Calculated properties

amorphous InGaZnO4, In atom (with a share of the trapped electrons; neighbours O at 2.11, 2.11, 2.13 and 2.28 Å; nearest metal In at 3.11 Å; 2.1 Å from the defect) at an O vacancy (charge 0; the missing O was bonded to 2 In, 1 Ga and 1 Zn; nearest metals In at 1.9 Å, Zn at 2.0 Å, Ga at 2.0 Å, In at 2.1 Å and Zn at 3.3 Å)
functional: LAK ΔSCF on r2SCAN geometries
remark: not checked against measurements; a learned potential made the glass
indium 3d core-level binding energy minus its mean value in the film without defects: -0.23 eV